| crystal | symmetry | functional | resistivity–mean free path product along the worst axis [×10⁻¹⁶ Ω m²] |
|---|---|---|---|
| tetragonal Ti₂FePt₉ | P4/mmm | r2SCAN meta-GGA | 28.0 |